First-principles data

We ran r2SCAN, of the electrons alone, at long wavelengths on KLi6I7 in Cmc21 and found that its double refraction is 0.015 and its refractive index is 1.716.

We ran r2SCAN, of the electrons alone, at long wavelengths on AgBSe2 in I-42d and found that its double refraction is 0.144 and its refractive index is 2.848.

When LiZn2Cl5 in P21 is calculated with r2SCAN, of the electrons alone, at long wavelengths, the double refraction is 0.020 and the refractive index is 1.686.

When RbGeCl2F in Cm is calculated with r2SCAN, of the electrons alone, at long wavelengths, the double refraction is 0.322 and the refractive index is 1.744.

We ran r2SCAN, of the electrons alone, at long wavelengths on Tl2Te3 in C2/c and found that its double refraction is 0.702 and its refractive index is 4.230.

When cinnabar (HgS) in P3221 is calculated with r2SCAN, of the electrons alone, at long wavelengths, the double refraction is 0.307 and the refractive index is 2.766. In the lab, it shows a size of the birefringence of 0.35 (cinnabar, at 589 nm, uniaxial positive) and a refractive index of 2.854 (cinnabar, at 589 nm).

We ran r2SCAN, of the electrons alone, at long wavelengths on BaHfS3 in I4/mcm and found that its double refraction is 0.027 and its refractive index is 2.788.

When KN3 in R-3m is calculated with r2SCAN, of the electrons alone, at long wavelengths, the double refraction is 0.367 and the refractive index is 1.476. In the lab, KN3 (I4/mcm) shows a size of the birefringence of 0.14 (at 589 nm, approximate value).